Simulation summary

- BaLaAl2Ge2 [P-3m1], (11-20)-oriented surface, 4.3 Å thick film: PBEsol E_vac − E_F 3.51 eV
- Sc3AgIn2 [P-3m1], (10-10)-oriented surface, 8.5 Å thick film: r²SCAN E_vac − E_F 3.65 eV
- MgYRh4Sb2 [R-3m], (11-20)-oriented surface, 6.7 Å thick film: r²SCAN (remark: doubtful: the cells may differ in a second way, such as a distortion that only some of them made, so their differences needn't come from the stated change) E_vac − E_F 4.20 eV
- YScAgCu [F-43m], (110)-oriented surface, 7.2 Å thick film: r²SCAN E_vac − E_F 3.35 eV
- Ti4GaC2S [P-6m2], (11-20)-oriented surface, 4.7 Å thick film: PBEsol E_vac − E_F 3.82 eV
- Hf3S2SeTe3, neutral V_Se in a sheet, supercell of 36 atoms: LDA (remark: doubtful) E_vac − E_F 4.70 eV
- TlInSe [C2/m], (100)-oriented surface, 21.6 Å thick film: PBEsol E_vac − E_F 3.54 eV
- Ca3Pd2In3Ge [P-62m], (10-10) surface, 13.1 Å film: r2SCAN+D3(BJ)-ATM E_vac − E_F 3.08 eV
- Fe3GaAl [R-3m], (10-11) surface, 4.2 Å film: PBEsol E_vac − E_F 4.48 eV
- Sc3PtZn3Si2 [P-62m], (10-10) surface, 5.6 Å film: r²SCAN E_vac − E_F 3.51 eV
- TiNbSe [P4/nmm], freestanding sheet, number of layers: 1: HSE12+SOC (remark: doubtful) E_vac − E_F 4.37 eV
- TaMo3Se8 [Pm], freestanding sheet, 2-layer: r2SCAN+rVV10 E_vac − E_F 5.54 eV
- Hf2VS4Te2, neutral Vac_S (next to 1 Hf and 2 V) in a sheet, supercell of 27 atoms: vdW-DF2 E_vac − E_F 5.24 eV
- NpN [Fm-3m], (001)-oriented surface, 9.6 Å thick film: HISS (remark: doubtful: this k-mesh is coarse for a metal) E_vac − E_F 2.16 eV
- ZrIrCuAl [F-43m], (110) surface, 6.6 Å film: HSE06 E_vac − E_F 3.91 eV
- CoPt3Ni3 [R3m], (11-20) surface, 4.0 Å film: r²SCAN E_vac − E_F 4.74 eV